First-principles data

6-fold site of α-AlF<sub>3</sub>(01-12), reaction Al(NMe2)* + F* + HNMe2(g) → Al(NMe2)2* + HF(g) at a top Al atom (originally bonded to 6 F), 1.92 nm² cell by RPBE//r2SCAN+rVV10 (remark: not checked against measurements; a state may be metastable) → ΔE<sub>uptake</sub> of the ligand 2.19 eV
gaseous Si(NMe2)(OH), name: (dimethylamido)(hydroxo)silicon by G0W0@ωB97X-D3(BJ)//ωB97X-D3(BJ) (remark: not checked against measurements) → binding energy of occupied level 12, counted from the highest, with levels of like energy grouped 20.9 eV, binding energy of occupied level 13, counted from the highest, with levels of like energy grouped 23.1 eV, binding energy of occupied level 14, counted from the highest, with levels of like energy grouped 27.9 eV, binding energy of occupied level 15, counted from the highest, with levels of like energy grouped 31.1 eV
4H-SiC (P6<sub>3</sub>mc), silicon–fluorine complex (Si<sub>C</sub>–F<sub>C</sub>), in its lowest form at each charge by hybrid DFT (HSE06) (remark: not checked against measurements) → P<sub>min</sub> (q = +3, E<sub>F</sub> at VBM), lowest principal value of the elastic dipole tensor P<sub>ij</sub> (P > 0 for expansion) 23.9 eV, P<sub>2</sub> (principal elastic dipole components ordered P<sub>1</sub> ≤ P<sub>2</sub> ≤ P<sub>3</sub>, positive = expansive), q = +3, E<sub>F</sub> = E<sub>VBM</sub> 27.2 eV, largest principal elastic dipole component, q = +3, Fermi level referenced to and set at the VBM (positive sign for lattice dilation) 38.4 eV
amorphous Ga-Zn oxide (Ga:Zn = 5:1), Ga atom (with a share of the trapped electrons; neighbours O at 1.89, 1.95, 2.01 and 2.06 Å; nearest metal Ga at 2.48 Å; 1.63 Å from the defect) at an O vacancy with one H 2.9 Å away (charge -1; as H on metal; the missing O was bonded to 3 Ga; the metals nearest to the vacant site are Ga at 1.6 Å, Ga at 1.6 Å, Ga at 2.1 Å, Ga at 3.4 Å and Ga at 3.4 Å) by DFT (r2SCAN) (remark: not checked against measurements; a learned potential made the glass; metals trap two of the electrons; without the cell's charged background, about 0.2 eV higher per unit of positive charge; with the core hole its sign may differ) → ΔE<sub>B</sub>(Ga 1s, initial state) with respect to the pristine-film Ga average -0.26 eV, initial-state ΔBE(Ga 1s) vs. the same atom without the defect 0.01 eV
gas-phase ligand transfer Pt(CH<sub>3</sub>)<sub>2</sub>(1,5-cod) + SiH(CH<sub>3</sub>)<sub>3</sub> → PtH(CH<sub>3</sub>)(1,5-cod) + Si(CH<sub>3</sub>)<sub>4</sub>, cod: 1,5-cyclooctadiene by r2SCAN-D4//ωB97X-D3(BJ) (remark: not checked against measurements; part of the path wasn't followed, so the barrier may be higher) → 298 K enthalpy of the transition structure for elementary step 2 of 2 on the singlet PES relative to infinitely separated reactants 86.7 kJ/mol
aqueous cleavage of the Ge-Si bond of Ge(OH)2-Si on an edge of a ten-atom cage cut from silicon and capped with H, as on a (100) face, with Si elsewhere (a cluster model of SiGe) by OH⁻, 3 further explicit waters, etchant at 1 mol/L, associative path by PBE0-D3(BJ)/SMD//B3LYP-D4 (remark: this method missed its lab check) → Gibbs free energy of association of the separated reactants into the reactant complex at 25 °C -2.6 kJ/mol, Gibbs free energy of the first transition state (Ge-O bond formation) relative to the separated reactants at 25 °C 40.0 kJ/mol, Gibbs free energy of the first intermediate (adduct) relative to the separated reactants at 25 °C 34.2 kJ/mol, ΔG(IM2) relative to isolated reactants (bond cleaved, new group on central atom, T = 25 °C) 41.3 kJ/mol, free energy of the H-transfer transition state TS3 relative to the isolated reactants at 25 °C 67.1 kJ/mol, free energy of the product complex with respect to the isolated reactants at 25 °C 15.3 kJ/mol
InN (P63mc) with C on 2.78% of the In sites (8.9×10²⁰ cm⁻³), periodic array of neutral dopants, at the undoped r2SCAN lattice, site symmetry m, no spin-orbit coupling by HSE06 on r2SCAN geometries (remark: this method missed its lab check) → m*<sub>opt</sub> ∥ c (undoped host, rigid bands, same n) 0.361 m₀, optical effective mass normal to c of the undoped host at the same electron density in the rigid-band approximation 0.396 m₀
reduction half-reaction of [Cu(C<sub>6</sub>H<sub>12</sub>NO<sub>4</sub>)(H<sub>2</sub>O)<sub>2</sub>]⁺ in aqueous solution, [Cu(C<sub>6</sub>H<sub>12</sub>NO<sub>4</sub>)(H<sub>2</sub>O)<sub>2</sub>]⁺ + e⁻ → [Cu(C<sub>6</sub>H<sub>12</sub>NO<sub>4</sub>)(H<sub>2</sub>O)] + H<sub>2</sub>O, ligand, in any protonation state: bicinate by r2SCAN-D4/SMD//B3LYP-D4 with 12 explicit outer waters (remark: the method's mean absolute error on like measurements is 0.30 V) → E° vs SHE -0.52 V
β-Si<sub>3</sub>N<sub>4</sub>(10-10) slab terminated by 4.5 NH<sub>2</sub> and 4.5 NH per square nanometer of surface, surface N atom (bonded to 2 H, and to O of the adsorbate; donating an H bond to N; 0.6 Å above the adsorbate-free surface's top heavy atom) beside reacted O3 (split into H2NO (with NH2 from the slab, with no bond to the surface) and O2 (on Si)), coverage 0.76 per nm² by r2SCAN+rVV10 (remark: other products may be lower) → distance from N to its nearest bonded H neighbour 1.02 Å, largest bonded N–H distance 1.03 Å, d(N–O_ads) 1.28 Å, length of the hydrogen bond donated to nitrogen, measured between H and the acceptor 1.99 Å
substitutional fluorine impurity (F_O) in an amorphous oxide of In and Zn in the atomic ratio 5:1, charge +1, as a fluoride ion, with F bonded to Zn at 2.13 Å, In at 2.26 Å, In at 2.29 Å by DFT (r2SCAN) (remark: a learned potential made the glass) → highest harmonic vibrational frequency of the defect atoms (host fixed) 294 cm-1, q<sub>Bader</sub> of that F -0.81 e
reaction Ru(C2H5)Cp(CO)2* → Ru(C2H5)(CO)2* + (Cp)* on Ru(0001) precovered with 7.5 CO per nm², 1.59 nm² cell by harmonic transition-state theory on optB88-vdW//rev-vdW-DF2 (remark: the same calculation in rev-vdW-DF2 missed its lab check on clean surfaces' barriers; DFT didn't follow the whole path; may be too fast, as any rise to the separated fragments isn't counted) → log₁₀ of the forward rate constant k<sub>f</sub> (s⁻¹) at 200 °C -5.4, log₁₀ of the forward rate constant k<sub>f</sub> (s⁻¹) at 300 °C -2.1, log₁₀ of the forward rate constant k<sub>f</sub> (s⁻¹) at 400 °C 0.2, log10 γ (reaction probability per gas-phase collision with the surface, no blocking by the layer, 300 °C) -2.3
splitting of surface-bound CH<sub>3</sub>CH<sub>2</sub>OH into surface-bound CH<sub>3</sub>CH<sub>2</sub>O and one hydrogen adatom on rhodium (111) precovered with methylcyclopentadienyl at an areal density of 1.9 nm⁻², 1.57 nm² cell by optB88-vdW//rev-vdW-DF2 (remark: not checked against measurements) → Δ<sub>r</sub>E for separately adsorbed species -0.11 eV
amorphous phase of In-Ga-Zn-O with 1:4:1 cation stoichiometry, O atom (bonded to 3 Ga; 3.98 Å from the defect) at an O vacancy (charge +2; the missing O was bonded to 2 Ga and 1 Zn; nearest metals Ga at 2.1 Å, Ga at 2.4 Å, Ga at 2.8 Å, Ga at 3.0 Å and Zn at 3.2 Å) by DFT (r2SCAN) (remark: such values missed their lab check; a learned potential made the glass) → C_Q (e²qQ/h) of ¹⁷O 5.43 MHz, quadrupolar asymmetry 0.66
the reaction Al(CH3)2Cl2* → Al(CH3)Cl2* + CH3* on Al/Ru-terminated RuAl(110) by harmonic transition-state theory on rev-vdW-DF2 (remark: this method missed its lab check on barriers; a bond is so stretched that an adsorbate may be little more than its pieces; further bonds break past the saddle) → log₁₀ of the forward rate constant k<sub>f</sub> (s⁻¹) at 200 °C 11.8, log₁₀ of the forward rate constant k<sub>f</sub> (s⁻¹) at 300 °C 11.9, log₁₀ of the forward rate constant k<sub>f</sub> (s⁻¹) at 400 °C 11.9
Ti (P63/mmc), free-standing 3.01 nm thick (0001) film, 13 atomic layers, 300 K, current along [1-100] by DFT (r2SCAN) (remark: not checked against measurements; magnetic here, unlike the bulk, perhaps spuriously; functionals differ widely on its moments) → ballistic conductance per unit width for a Fermi level shift of -0.2 eV 19.6 G₀/nm, ballistic conductance per unit width for a Fermi level shift of -0.1 eV 20.3 G₀/nm, ballistic conductance per unit width for a Fermi level shift of +0.1 eV 25.6 G₀/nm, ballistic conductance per unit width for a Fermi level shift of +0.2 eV 33.0 G₀/nm
F-containing (111) twin boundary of NiSi (structure type MnP, F in interstitial positions), 0.88 solute atoms per nm² by DFT (PBEsol) (remark: not checked against measurements) → segregation energy relative to the equivalent site in bulk NiSi (negative if bound), most stable site -1.85 eV
V_O filled by one H in amorphous In-Al-O, In:Al = 2:1 by HISS (remark: a learned potential made the glass; not checked against measurements; in r2SCAN it would probably ionise first at some sites) → standard deviation of the minimum single-jump activation energy across sites (H hopping among metals, charge +1) 0.45 eV
silicon vacancy (V_Si) near the interface of SiO<sub>2</sub> with (110)-oriented Si<sub>0.75</sub>Ge<sub>0.25</sub> coherently strained to silicon, 0.8 Å into the Si0.75Ge0.25 from interface 1, at a site bonded to 1 O + 3 Si by hybrid DFT (HSE06) (remark: one site in one model; includes a wider rearrangement of the stack; a charge may be bound only by the small cell; this method missed its lab check) → thermodynamic charge transition level ε(0/-1) referenced to the Si<sub>0.75</sub>Ge<sub>0.25</sub> valence band maximum 0.56 eV, trap level (0/-1) below E<sub>C</sub> of Si<sub>0.75</sub>Ge<sub>0.25</sub> 0.34 eV, ε(0/-1) − E<sub>VBM</sub>, a-SiO<sub>2</sub> 4.37 eV, (0/-1) charge transition level below the CBM of amorphous SiO<sub>2</sub> 3.10 eV
clean Ge(100)-p(2×2) buckled-dimer surface after addition of 3.1 F atoms per nm², recoil ejection of F from the surface, kick along the outward normal to the F atom, which has 1 F-Ge bond to the surface and is outermost, 1.28 nm² cell at 0 K, one trajectory after a recoil of 5.156 eV by r2SCAN molecular dynamics → maximum restoring force F<sub>max</sub> on F 3.32 eV/Å, upward displacement of the F atom at maximum force 0.45 Å, exit angle relative to the surface normal as the fluorine breaks free 14 deg, lateral translational energy of F upon detachment from the surface 0.04 eV, total kinetic energy of the slab atoms at the moment the F comes clear 0.15 eV, largest substrate-atom displacement u<sub>max</sub> at the instant the emitted F gets clear 0.38 Å
amorphous In-Ga-Zn oxide (In:Ga:Zn = 3:2:1), In atom (bonded to 5 O; 3.85 Å from the defect) at interstitial H (charge -1; as H on metal; nearest metals Ga at 1.6 Å, Ga at 2.9 Å, In at 3.0 Å, Zn at 3.5 Å and Ga at 3.5 Å) by HSE06 on r2SCAN geometries (remark: such values missed their lab check, which had only other elements; a learned potential made the glass; usually not the lowest form at this charge) → C_Q(¹¹⁵In) -274 MHz
Al on In's site with added F near the interface of amorphous HfO2 on amorphous In2O3, 6.7 Å into the amorphous In2O3 from interface 1 by hybrid DFT (HSE06) (remark: one site in one model; includes a wider rearrangement of the stack; not checked against measurements) → E<sub>b</sub>(F) referenced to F interstitial 5.8 Å inside a-In<sub>2</sub>O<sub>3</sub>, bound > 0, E<sub>F</sub> = E<sub>V</sub> of a-In<sub>2</sub>O<sub>3</sub> 4.55 eV, binding energy relative to interstitial F 5.8 Å into amorphous In<sub>2</sub>O<sub>3</sub>, bound positive, midgap Fermi level of amorphous In<sub>2</sub>O<sub>3</sub> 1.50 eV, binding energy of F relative to interstitial F at 5.8 Å into the amorphous In<sub>2</sub>O<sub>3</sub>, positive for bound, E<sub>F</sub> at the a-In<sub>2</sub>O<sub>3</sub> CBM -0.16 eV
gaseous Hf(CH3O)3(PH2) by ωB97X-D3(BJ) → electric dipole moment 3.76 D
unsupported 3-cation-layer (111) slab cleaved from ferroelectric o-Hf<sub>0.5</sub>Zr<sub>0.5</sub>O<sub>2</sub> (Pca21), polar axis c, Hf and Zr in alternate planes, with 4 × (O replaced by 2 F) on each face per 45 Å² cell by one-shot HSE06 on r2SCAN+rVV10 orbitals and geometries (remark: not checked against measurements; it may have no barrier to the lower form; only metastable) → Δ(E<sub>vac</sub> − E<sub>VBM</sub>) relative to the bare film (bulk VBM, mean of the two faces) 2.24 eV
added Ru atom in a-W<sub>50</sub>Si<sub>20</sub>N<sub>30</sub>, relaxed from the largest voids, mean over sites by RPBE on r2SCAN geometries (remark: the same calculation in r2SCAN missed its lab check; a learned potential made the glass; an estimate, as the glass settled further at some sites; single hops understate the barrier to diffusion) → E<sub>sol</sub>(TS) of the lowest-barrier hop, ref. bulk Ru 1.67 eV
a bilayer of PtSSe (S-Pt-Se from the bottom) on ZrS2 midway between AbC AcB and AbC BaC stacking, sites lettered from the bottom, anions in capitals, strained to a common lattice by rev-vdW-DF2 (remark: not checked against measurements) → potential step (top vacuum minus bottom vacuum) 645.4 mV
gaseous AlMe, name: methylaluminium by binary-encounter-Bethe (BEB) theory on Hartree-Fock orbitals with an ωB97M-V threshold (remark: this method missed its lab check) → peak value of the total electron ionisation cross-section Q<sub>ion</sub> 7.22 Å²
amorphous In-Ga mixed oxide with a molar In-to-Ga ratio of 1:2, O atom (bonded to 2 In and 1 Ga at 1.84 to 2.18 Å), defect-free, quenched sample 5 by r2SCAN with semicore states (remark: such values missed their lab check; a learned potential made the glass) → C_Q (e²qQ/h) of ¹⁷O 6.07 MHz
α-cristobalite SiO<sub>2</sub>(101) slab bearing 4.9 single silanols (≡Si-OH) per square nanometer of surface, band of the bend of OH bonded to Si (mixed with the Si-O stretch of OH bonded to Si; motion of the slab's own bonds; the 2nd highest in wavenumber of 3 such; one mode per cell) at the reacting site before the step B-O-H* + HfCl4 → B-O-HfCl3* + HCl (earlier: BCl3 binds at O-H and loses Cl as HCl, then H2O replaces the grafted group's Cl with OH, releasing HCl (twice)), 1.6 nm² cell by DFT (PBEsol) (remark: such values missed their lab check in r2SCAN+rVV10) → ω<sub>harm</sub> 944 cm-1
amorphous phase of In-Ga-Zn-O with 1:3:6 cation stoichiometry, Zn atom (bonded to 4 O at 1.89 to 2.03 Å), defect-free, quenched sample 6 by LAK on r2SCAN geometries (remark: such values missed their lab check; a learned potential made the glass) → ⁶⁷Zn quadrupolar coupling constant C_Q 20.5 MHz
N vacancy near the interface of SiO<sub>2</sub> on polar Al<sub>0.25</sub>Ga<sub>0.75</sub>N surfaces, 5.9 Å into the Al0.25Ga0.75N from interface 2, the N face, (000-1), of Al0.25Ga0.75N against SiO2, total charge +1, reaction: the N vacancy + H2 → 2 H on its cations by DFT (r2SCAN) (remark: one path at one site in one model; the H2 is bound to the site; the start was held apart, and is no minimum; a doubtful saddle; no saddle lies above both ends; only H's modes are counted; not checked against measurements) → ZPE correction to E<sub>a</sub>,fwd with ordinary hydrogen (protium) 0.000 eV, forward-barrier shift from zero-point motion with deuterium 0.000 eV, zero-point energy correction to the reverse barrier for hydrogen 0.031 eV, ZPE correction to the reverse activation energy (D) 0.022 eV, ZPE correction to the reaction energy (H) -0.031 eV, difference in zero-point energy between products and reactants, with deuterium -0.022 eV
c-BN, diffusion of interstitial argon, path: the lowest for long-range travel, charge 0 by DFT (PBEsol) (remark: a rival form or path lies close; not checked against measurements) → migration volume (positive if pressure raises the barrier) 0.9 Å³, biaxial strain sensitivity of the activation energy for migration, (001) plane, tension positive, signed minimum over orientations -147 meV/%, rate of change of the diffusion barrier with equibiaxial tensile strain in the (001) plane, highest value over orientations 24 meV/%, smallest signed change in migration barrier per unit tensile strain over all orientations, uniaxial stress along [110] -188 meV/%, upper limit over orientations of the slope of hopping barrier versus tensile strain, uniaxial loading along [110] 211 meV/%
cubic ZnS, nickel interstitial (Ni<sub>i</sub>), with the pure elements as reservoirs by hybrid DFT (HSE06) (remark: a lower state may be missing; a hybrid suits this metal reservoir poorly; not checked against measurements) → ΔH<sub>f</sub> (E<sub>F</sub> = E<sub>VBM</sub> + E<sub>g</sub>/2) 1.37 eV, stable charge state q at midgap E<sub>F</sub> 1 e, defect formation energy at the valence band maximum (q = +2) -0.72 eV, defect formation energy at the valence band maximum (q = +1) -0.32 eV, defect formation energy at the valence band maximum (q = 0) 1.95 eV